Simulation summary

When a (001)-oriented Hg2CdS3 surface (Imm2, orthorhombic) is calculated with r²SCAN, the surface energy γ is 0.32 J/m². When MgMo3S4 (P-1, triclinic) is calculated with r²SCAN, the mass density is 5.15 g cm⁻³, the energy relative to the most stable decomposition products is -16 meV atom⁻¹ and the cohesive energy (E_coh) is 4.79 eV/atom. When La5AuTe4 (I4/m, tetragonal) is calculated with r²SCAN+rVV10, the net magnetization is 0.00 μ_B/atom. We ran r²SCAN+rVV10 on SrPd2Sn4 (Cmcm, orthorhombic) and found that its shear modulus is 37 GPa and its tensile modulus is 96 GPa. We ran r²SCAN on aluminum molybdate (R-3c, rhombohedral) and found that its V/N is 16.1 Å^3/atom. We ran HSE on Bi6NpO12 (R-3) and found that its calculated minimum direct energy gap is 3.17 eV. We ran r²SCAN on Y4Ni3Rh (Pmm2, orthorhombic) and found that its bulk modulus is 85 GPa. When anti-Ruddlesden-Popper Sr4P2O (I4/mmm, tetragonal) is calculated with r²SCAN+rVV10, the net magnetization is 0.00 μ_B/atom.